Compound & Space group & Method & Result \\
\hline
SrMg2Cu2 & I4/mmm & DFT-PBEsol & enthalpy of formation 0.0 eV atom⁻¹ \\
BeZn4S5 & I-4m2 & HISS & lowest zone-centre optic mode frequency (negative when imaginary) 75.71 cm^-1 \\